First-principles data

PBEsol run on NiWMo2 (Cmm2, No. 35), uniaxial [100] strain of +0.8% finished: mean atomic volume = 14 A^3/atom
SevenNet-0 (machine-learned potential) run on Na2Li2OI2 (I4/mmm, No. 139) finished: mean atomic volume = 23 A^3/atom
PBEsol run on In6P5As (Pm, No. 6), +3% biaxial strain parallel to (001) finished: mean atomic volume = 27 A^3/atom
PBEsol run on RbO (P-62m, No. 189) finished: mean atomic volume = 21 A^3/atom
PBEsol run on CdZnTe2 (P3m1, No. 156), uniaxial [11-20] strain of +0.75% finished: mean atomic volume = 31 A^3/atom
PBE run on VCo2Pb (Fm-3m) finished: mean atomic volume = 14 A^3/atom
BLYP run on Sc2In2GaN5 (R3m, No. 160) finished: mean atomic volume = 12 A^3/atom
PBEsol run on SrNi2Ag3 (P6/mmm, No. 191) finished: mean atomic volume = 18 A^3/atom
PET-MAD-S 1.6 (machine-learned potential) run on WTeMo2O12 (Imm2, No. 44) finished: mean atomic volume = 14 A^3/atom
PBE run on Cu2H2OS (Pm, No. 6), uniaxial [010] strain of -1.6% finished: mean atomic volume = 12 A^3/atom
PBEsol run on Sn2GeSiN4 (Pmc2_1, No. 26) finished: mean atomic volume = 13 A^3/atom
PET-OMAD-S+D3(BJ) (machine-learned potential) run on MoSSe (P3m1, No. 156), +1.5% biaxial strain parallel to (0001) finished: mean atomic volume = 18 A^3/atom